non-crystalline InGaZnO$_{4}$ formed by cooling at 270 kelvin per picosecond, In atom (with a share of the trapped electrons; neighbours O at 2.19, 2.21, 2.31 and 2.31 Å; nearest metal In at 2.83 Å; 3.45 Å from the defect) at interstitial H (charge -1; as a hydroxyl; nearest metals Ga at 2.5 Å, In at 2.7 Å, Zn at 3.0 Å, In at 3.4 Å and In at 3.5 Å); HSE06 on r2SCAN geometries (remark: such values missed their lab check, which had only other elements; a learned potential made the glass; it may ionize in a larger cell; metals trap two of the electrons, and in HSE06 such forms are almost never as stable as charge +1; the sign means little, as η is near 1); QCC C_Q for In-115: -211 MHz; η$_{Q}$: 0.88